CoRu7 [Fm-3m] by SOGGA → volume 12.9 Å³ per atom
Na2AcYTe2S2 [P2/m] by PBEsol → bulk modulus 32 GPa